Computed values

crystal, symmetry, case, theory, remark, result, experiment
HfTiNbN3, "Imm2, #44", "(010) slab, 6.5 Å film", PBE, doubtful: it includes the strain energy of another functional's geometry, surface energy 1.27 J/m², -
ordered Sc0.8In0.2N, "I4/m, #87", "Ti on the Sc site, 1 in 12", PBE, -, substitution energy 0.86 eV, -
HfZr2CN2, Imm2, "(010) surface, 9.1 Å film", PBE, doubtful: it includes the strain energy of another functional's geometry, surface energy 1.43 J/m², -
ordered In0.5Al0.5N, "Pmc2_1, #26", "(010) slab, 5.8 Å film", PBE0@PBE, -, calculated band gap 2.81 eV, "In0.5Al0.5N (alloy, wurtzite, P63mc): optical gap = 2.56 eV (film, sputtered on sapphire, degenerate n-type 10^20-10^21 cm-3, Burstein-Moss shifted)"
Hf2ZrS2Se4, "Cm, #8", -, r2SCAN+D3(BJ), -, lattice constant a 6.444 Å; lattice constant b 11.17 Å; lattice constant c 6.112 Å; density 6.251 g/cm³; mean distance to the nearest neighbour 2.598 Å; β of the conventional cell 90.08 °, -
GaAlP2, P3m1, "(11-20) surface, 7.8 Å film", revPBE+D3(BJ), -, ionization potential 5.66 eV, -
MgSnSb2, "R3m, #160", "Cu on the Mg site, 25% Cu", AM05, -, density of states within about 0.4 eV of the Fermi level 0.278 states/eV per atom, -
HfSSe, C2/m, "sheet, 2 layers", LDA, -, mean electron mass 0.29 electron masses, -
YF3, "Pnma, #62", "(010) slab, 3.5 Å film", PBE0@PBE, -, ionization potential 11.37 eV, -
Fe2PtPd, "Pmmm, #47", -, SevenNet-0 (machine-learned potential), -, energy of formation -0.17 eV per atom, -
TiVGe4, "F222, #22", "neutral Ti antisite on the vanadium site, 36-atom cell", vdW-DF-cx, -, density of states within about 0.4 eV of the Fermi level 0.436 states/eV per atom, -
ordered Ga0.5Al0.5P0.5As0.5, "Pmm2, #25", "neutral Ga antisite on the As site, 32-atom cell, from the pure elements", LDA, doubtful: it includes the strain energy of another functional's geometry, defect formation energy 2.67 eV, -